Calculated properties

formula  symmetry  system  theory  remark  surface energy [J/m²]
La3Ni2Ge2  Immm  (100) surface, 10.6 Å film  HSE06  doubtful: it includes the strain energy of another functional's geometry  1.11
(101) V5Cr4Zn surface  P4/mmm  slab thickness = 11.4 Å  MACE-MPA-0 (machine-learned potential)  -  2.86
(110) Fe4Pt surface  I4/m  slab thickness = 4.6 Å  r²SCAN+rVV10  doubtful: it includes the strain energy of another functional's geometry  2.96
(001) CaMgIn surface  P4/nmm  slab thickness = 16.4 Å  r²SCAN+SOC  doubtful: it includes the strain energy of another functional's geometry  0.51
(100) Mg3Ru surface  I4/mmm  slab thickness = 10.2 Å  HISS  doubtful: it includes the strain energy of another functional's geometry  1.04
(11-20) NaFeO6I surface  P312  slab thickness = 10.0 Å  LDA+U  doubtful: it includes the strain energy of another functional's geometry  1.24
(010) AlBN2 surface  Pc  slab thickness = 5.6 Å  r²SCAN  -  2.42
Tl2ReCl6  Fm-3m  (111) surface, 22.5 Å film  r²SCAN  not the ground state  0.08
(010) SrAg2InGa surface  Imm2  slab thickness = 4.5 Å  PBEsol  -  0.85
Pd2Ni  I4/mmm  (001) surface, 21.8 Å film  HSE06  doubtful: it includes the strain energy of another functional's geometry  1.37
(110) FeZn surface  P4/mmm  slab thickness = 10.7 Å  HSE06  doubtful: it includes the strain energy of another functional's geometry  1.61
CsBeF3  P212121  (001) surface, 12.9 Å film  PET-MAD-S 1.6 (machine-learned potential)  doubtful  0.17